crystal & symmetry & system & method & remark & work function [eV] \\
\hline
Hf5C4N & I4/m, no. 87 & (001) surface, 9.2 Å film & PBEsol & - & 3.61 \\
Au8Ge & I4/mmm, no. 139 & (110) surface, 12.3 Å film & EV93 & - & 4.21 \\
Pt3Cu7 & C2/m & (010) surface, 7.5 Å film & optPBE-vdW & - & 5.14 \\
PdCu4Zn5 & - & (110) film, about 8 Å thick, with Cd for the outermost Zn & WC & - & 4.22 \\
Pt8PdAl2 & C2/m, no. 12 & (001) surface, 5.9 Å film & r2SCAN & - & 4.98 \\
SrCa2Al & - & (110) slab, about 8 Å thick (on the ordered crystal's own axes), with Y for the outermost Ca & r2SCAN & - & 3.13 \\
Hf2ZnN & R-3m & (11-20) surface, 8.0 Å film & r²SCAN+SOC & - & 3.30 \\
Ta5Au & Cmmm & (100) surface, 3.4 Å film & MS-B86bl & - & 3.71 \\
PdAuIn2 & - & (110) slab, about 12 Å thick, with Ag for the outermost In & HSE06 & - & 4.68 \\
VPdS2 & P-6m2, no. 187 & (11-20) surface, 4.6 Å film & r²SCAN+SOC & - & 4.83 \\
LaScZn2 & P4/mmm, no. 123 & (110) surface, 7.3 Å film & r2SCAN & - & 3.35 \\
Ta2W2C3Si & C2/m, no. 12 & (010) surface, 4.6 Å film & TM & - & 4.57 \\
Co3CuAl2 & P4mm & (110) surface, 3.9 Å film & HSE06 & - & 4.29 \\
LaScPd2Ga2 & P-3m1, no. 164 & (10-10) surface, 7.7 Å film & r2SCAN & - & 3.69 \\
Sc5Co2 & C2/c, no. 15 & (001) surface, 15.8 Å film & r2SCAN & - & 3.36 \\
Sr2BiF2 & I4/mmm & (101) surface, 7.8 Å film & HSE06 & doubtful & 2.14 \\